formula, symmetry, functional, remark, net magnetic moment μ [Bohr magnetons per atom]
BiCu2O4, Imma, r2SCAN+U, the magnetic order is undecided, 0.14
FeNiPt, P3112, r²SCAN, -, 1.39
Sc5SiTe5, C2/m, r2SCAN+rVV10, -, 0.00
CoWTe4, P21/m, r2SCAN+rVV10, -, 0.00
YNiZnSi2, I-4m2, r²SCAN, -, 0.00
Mg2BeS3, Imm2, r²SCAN, -, 0.00
Zr8Re, R-3, r²SCAN, -, 0.00
VO, P63/mmc, r2SCAN+U, -, 0.00
Nd2NiO4, P42/ncm, r2SCAN+U, 4f moments left out, 0.00
ordered Ga0.5Al0.5Sb, I-42d, r²SCAN, -, 0.00
TiW3N4, Pm-3m, r²SCAN, -, 0.00
LiSr6Al6TaO18, R-3, r²SCAN, -, 0.00
K2Ni2O3, P21/c, r2SCAN+U, -, 0.00
Nb4CoGe, P4/mcc, r²SCAN, -, 0.00
Li3Mn3Sn2, C2/m, r²SCAN, -, 0.42
LaRh3O6, Cmmm, r²SCAN, -, 0.00
Li2Ba6AgRe3N12, P21/m, r²SCAN, -, 0.00
ThNi2Si2, I4/mmm, PBEsol, -, 0.00
TiSiTe, P4/nmm, optB86b-vdW, -, 0.00
marcasite-type RuP2, -, r²SCAN, -, 0.00
AgCu2PSe4, I-4, r²SCAN, -, 0.00
Mg4Zr3N7, R3, r²SCAN, -, 0.00
Mg3FeO4, Pm-3m, r2SCAN+U, -, 0.00
orthorhombic CuNb2O6, -, r2SCAN+U, -, 0.00